Computed values

Calculations on CePdSn (No. 62) with r2SCAN meta-GGA yield a single-crystal elastic constant C44 of 34.9 GPa, a single-crystal elastic constant C55 of 31.7 GPa and a single-crystal elastic constant C66 of 33.1 GPa.
With r2SCAN meta-GGA, we obtain for LaGaAl₃ (No. 107) a single-crystal elastic constant C11 of 105 GPa, a single-crystal elastic constant C12 of 58.7 GPa, a single-crystal elastic constant C13 of 58.8 GPa, a single-crystal elastic constant C33 of 120 GPa, a single-crystal elastic constant C44 of 38.3 GPa and a single-crystal elastic constant C66 of 50.8 GPa.